DFT results

According to HISS, a neutral interstitial H atom (H_{i}) in Ta3TiC3Si (space group No. 8) (periodic cell with 24 atoms) has a density of states within about 0.4 eV of the Fermi level of 0.236 states/eV per atom.